When In diffusion along the (10-12)[1-210] symmetric tilt grain boundary in hcp Ru is calculated with r2SCAN meta-GGA (remark: this method missed its lab check), the energy of substitutional In above the most favourable In configuration there is 0.00 eV and the energy of substitutional In paired with an Ru-site vacancy, relative to the lowest-energy In state there is 0.93 eV.